First-principles data

When the intermediate in the aqueous cleavage of the Si-O bond of Si(CH2Cl)(OH)2-OSiH3 (a cluster model of a low-k film or a silane's monolayer) by F⁻ (3 further explicit waters, etchant at 1 mol/L, associative path; at this point: adduct) is calculated with ωB97M-V/SMD//B3LYP-D4, the Si-O Wiberg bond order (bond to the leaving group) is 0.54, the q_IAO(central Si) is 1.82 e, the IAO charge on the leaving O is -1.02 e and the Si-F Wiberg bond order (new bond) is 0.44.
When the second intermediate in the aqueous cleavage of the Si-O bond of Si(CH2SiH3)(OH)2-OSiH3 (a cluster model of a low-k film or a silane's monolayer) by HF with H3O⁺ (3 further explicit waters, etchant at 1 mol/L, its parts already together, associative path; at this point: adduct) is calculated with ωB97M-V/SMD//B3LYP-D4, the Si-O Wiberg bond order (bond to the leaving group) is 0.69, the q_IAO(central Si) is 1.83 e, the IAO charge on the leaving O is -1.02 e and the Si-F Wiberg bond order (new bond) is 0.51.
We ran ωB97M-V/SMD//B3LYP-D4 on the third transition state in the aqueous cleavage of the Si-O bond of Si(OH)2-O in the ring Si(OH)2O(Si(OH)2O) (a cluster model of strained SiO2) by water (3 further explicit waters, in pure water, associative path; at this point: Si-O breaks and H transfer) and found that its Si-O Wiberg bond order (bond to the leaving group) is 0.35, its q_IAO(central Si) is 1.89 e and its IAO charge on the leaving O is -0.98 e.
When the first transition state in the aqueous cleavage of the Si-O bond of Si(OSiH3)(OH)2-OH (a cluster model of SiO2) by HF2⁻ (3 further explicit waters, etchant at 1 mol/L, associative path; at this point: Si-F forms and H transfer) is calculated with ωB97M-V/SMD//B3LYP-D4, the Si-O Wiberg bond order (bond to the leaving group) is 0.71, the q_IAO(central Si) is 1.90 e, the IAO charge on the leaving O is -0.91 e and the Wiberg index for the partially formed Si-F bond is 0.22.
We ran ωB97M-V/SMD//B3LYP-D4 on the intermediate in the aqueous cleavage of the Si-O bond of Si(OH)3-OHf(OH)3 (a cluster model of a silicate of Hf) by HF2⁻ (3 further explicit waters, etchant at 1 mol/L, associative path; at this point: adduct) and found that its Si-O Wiberg bond order (bond to the leaving group) is 0.41, its q_IAO(central Si) is 1.90 e, its IAO charge on the leaving O is -0.82 e and its Si-F Wiberg bond order (new bond) is 0.49.
When the second transition state in the aqueous cleavage of the Si-O bond of Si(OPO(OH)2)(OSiH3)2-OSiH3 (a cluster model of SiO2) by acid hydrolysis with H3O⁺ (3 further explicit waters, etchant at 1 mol/L, associative path; at this point: H transfer) is calculated with ωB97M-V/SMD//B3LYP-D4, the Si-O Wiberg bond order (bond to the leaving group) is 0.46, the q_IAO(central Si) is 1.89 e and the IAO charge on the leaving O is -0.88 e.
We ran ωB97M-V/SMD//B3LYP-D4 on the first transition state in the aqueous cleavage of the Si-O bond of Si(CH3)2F-OSiH3 (a cluster model of a low-k organosilicate) by water (3 further explicit waters, in pure water, associative path; at this point: Si-O forms and 2 H transfers) and found that its Si-O Wiberg bond order (bond to the leaving group) is 0.63, its q_IAO(central Si) is 1.69 e, its IAO charge on the leaving O is -0.98 e and its Wiberg index for the partially formed Si-O bond is 0.50.
We ran ωB97M-V/SMD//B3LYP-D4 on the third intermediate in the aqueous cleavage of the Si-O bond of Si(OH)F2-OSiH3 (a cluster model of SiO2) by HF2⁻ (3 further explicit waters, etchant at 1 mol/L, associative path; at this point: adduct) and found that its Si-O Wiberg bond order (bond to the leaving group) is 0.36, its q_IAO(central Si) is 1.97 e and its IAO charge on the leaving O is -0.84 e.
We ran ωB97M-V/SMD//B3LYP-D4 on the intermediate in the aqueous cleavage of the Si-O bond of SiH3-OH by H3PO4 (3 further explicit waters, etchant at 1 mol/L, associative path; at this point: adduct) and found that its Si-O Wiberg bond order (bond to the leaving group) is 0.22, its q_IAO(central Si) is 0.98 e and its IAO charge on the leaving O is -0.74 e.
We ran ωB97M-V/SMD//B3LYP-D4 on the second intermediate in the aqueous cleavage of the Si-O bond of Si(OH)3-OC2H5 (a cluster model of deposited SiO2) by HF2⁻ (3 further explicit waters, etchant at 1 mol/L, associative path; at this point: adduct) and found that its Si-O Wiberg bond order (bond to the leaving group) is 0.40, its q_IAO(central Si) is 1.92 e, its IAO charge on the leaving O is -0.59 e and its Si-F Wiberg bond order (new bond) is 0.51.
We ran ωB97M-V/SMD//B3LYP-D4 on the first transition state in the aqueous cleavage of the Si-O bond of Si(OH)3-OB(OH)3⁻ (a cluster model of borosilicate glass) by water (3 further explicit waters, in pure water, associative path; at this point: Si-O forms and H transfer) and found that its Si-O Wiberg bond order (bond to the leaving group) is 0.71, its q_IAO(central Si) is 1.86 e, its IAO charge on the leaving O is -0.92 e and its Wiberg index for the partially formed Si-O bond is 0.43.
When the first transition state in the aqueous cleavage of the Si-O bond of Si(CH3)(OH)2-OSiH3 (a cluster model of a low-k organosilicate) by OH⁻ with N(CH3)4⁺ (3 further explicit waters, etchant at 1 mol/L, its parts already together, associative path; at this point: Si-O forms) is calculated with ωB97M-V/SMD//B3LYP-D4, the Si-O Wiberg bond order (bond to the leaving group) is 0.62, the q_IAO(central Si) is 1.78 e, the IAO charge on the leaving O is -1.03 e and the Wiberg index for the partially formed Si-O bond is 0.23.
When the first intermediate in the aqueous cleavage of the Si-O bond of Si(OH)3-OGe(OH)3 (a cluster model of SiGe's oxide) by HF (3 further explicit waters, etchant at 1 mol/L, associative path; at this point: adduct) is calculated with ωB97M-V/SMD//B3LYP-D4, the Si-O Wiberg bond order (bond to the leaving group) is 0.52, the q_IAO(central Si) is 1.92 e, the IAO charge on the leaving O is -0.97 e and the Si-F Wiberg bond order (new bond) is 0.49.
When the fourth transition state in the aqueous cleavage of the Si-O bond of Si(CH(CH3)2)(OH)2-OSiH3 (a cluster model of a low-k film or a silane's monolayer) by HF with H3O⁺ (3 further explicit waters, etchant at 1 mol/L, its parts already together, associative path; at this point: Si-O breaks) is calculated with ωB97M-V/SMD//B3LYP-D4, the Si-O Wiberg bond order (bond to the leaving group) is 0.19, the q_IAO(central Si) is 1.83 e and the IAO charge on the leaving O is -0.86 e.
When the first transition state in the aqueous cleavage of the Si-O bond of Si(OH)2F-OSiH3 (a cluster model of SiO2) by HF with acetic acid (3 further explicit waters, etchant at 1 mol/L, its parts already together, associative path; at this point: Si-F forms) is calculated with ωB97M-V/SMD//B3LYP-D4, the Si-O Wiberg bond order (bond to the leaving group) is 0.75, the q_IAO(central Si) is 1.97 e, the IAO charge on the leaving O is -1.01 e and the Wiberg index for the partially formed Si-F bond is 0.14.
We ran ωB97M-V/SMD//B3LYP-D4 on the fourth transition state in the aqueous cleavage of the Si-O bond of Si(OH)F2-OSi(OH)3 (a cluster model of SiO2) by water (3 further explicit waters, in pure water, associative path; at this point: Si-O breaks) and found that its Si-O Wiberg bond order (bond to the leaving group) is 0.21, its q_IAO(central Si) is 2.01 e and its IAO charge on the leaving O is -0.88 e.
When the third intermediate in the aqueous cleavage of the Si-O bond of SiF3-OSi(OH)3 (a cluster model of SiO2) by acid hydrolysis with H3O⁺ (3 further explicit waters, etchant at 1 mol/L, associative path; at this point: adduct) is calculated with ωB97M-V/SMD//B3LYP-D4, the Si-O Wiberg bond order (bond to the leaving group) is 0.38, the q_IAO(central Si) is 2.05 e and the IAO charge on the leaving O is -0.85 e.
We ran ωB97M-V/SMD//B3LYP-D4 on the third transition state in the aqueous cleavage of the Si-O bond of SiF2-O in the ring SiF2O(SiH2O)4 (a cluster model of SiO2) by acid hydrolysis with H3O⁺ (3 further explicit waters, etchant at 1 mol/L, associative path; at this point: H transfer) and found that its Si-O Wiberg bond order (bond to the leaving group) is 0.39, its q_IAO(central Si) is 1.99 e and its IAO charge on the leaving O is -0.85 e.
When the third intermediate in the aqueous cleavage of the Si-O bond of Si(OH)F2-OSi(OH)3 (a cluster model of SiO2) by water (3 further explicit waters, in pure water, associative path; at this point: adduct) is calculated with ωB97M-V/SMD//B3LYP-D4, the Si-O Wiberg bond order (bond to the leaving group) is 0.39, the q_IAO(central Si) is 1.99 e and the IAO charge on the leaving O is -0.86 e.
We ran ωB97M-V/SMD//B3LYP-D4 on the second intermediate in the aqueous cleavage of the Si-O bond of Si(OH)2-O in the ring Si(OH)2O(SiH2O)3 (a cluster model of SiO2) by HF (3 further explicit waters, etchant at 1 mol/L, associative path; at this point: adduct) and found that its Si-O Wiberg bond order (bond to the leaving group) is 0.34, its q_IAO(central Si) is 1.93 e, its IAO charge on the leaving O is -0.86 e and its Si-F Wiberg bond order (new bond) is 0.54.
When the third transition state in the aqueous cleavage of the Si-O bond of SiF2-O in the ring SiF2O(SiH2O)4 (a cluster model of SiO2) by H3PO4 (3 further explicit waters, etchant at 1 mol/L, associative path; at this point: Si-O breaks) is calculated with ωB97M-V/SMD//B3LYP-D4, the Si-O Wiberg bond order (bond to the leaving group) is 0.18, the q_IAO(central Si) is 2.02 e and the IAO charge on the leaving O is -0.87 e.
We ran ωB97M-V/SMD//B3LYP-D4 on transition state 3 of the SiF3-OSi(OH)3 + H2F3⁻ reaction in water (Si–O scission pathway, cluster model of SiO2) (3 further explicit waters, etchant at 1 mol/L, associative path; at this point: H transfer) and found that its Si-O Wiberg bond order (bond to the leaving group) is 0.43, its q_IAO(central Si) is 2.00 e and its IAO charge on the leaving O is -0.93 e.
When the second transition state in the aqueous cleavage of the Si-O bond of Si(CH3)3-OSi(OH)3 (a cluster model of a silylated oxide or low-k film) by HF with acetic acid (3 further explicit waters, etchant at 1 mol/L, its parts already together, associative path; at this point: Si-O breaks and 3 H transfers) is calculated with ωB97M-V/SMD//B3LYP-D4, the Si-O Wiberg bond order (bond to the leaving group) is 0.31, the q_IAO(central Si) is 1.55 e and the IAO charge on the leaving O is -0.98 e.
When the second transition state in the aqueous cleavage of the Si-O bond of Si(OSiH3)(OH)2-OSiH3 (a cluster model of SiO2) by HF with HCl (3 further explicit waters, etchant at 1 mol/L, its parts already together, associative path; at this point: H transfer) is calculated with ωB97M-V/SMD//B3LYP-D4, the Si-O Wiberg bond order (bond to the leaving group) is 0.47, the q_IAO(central Si) is 1.94 e and the IAO charge on the leaving O is -0.91 e.